compound  system  functional  remark  molecular adsorption energy (negative if bound) [eV]
amorphous HfO<sub>2</sub> with a surface F density of 6.7 nm⁻²  Mo(CO)6 adsorbed, 1.19 nm² supercell  r2SCAN+rVV10  not checked against measurements; includes a rearrangement of the surface; one patch of a glass that a learned potential made; the slab has a lower form  -0.97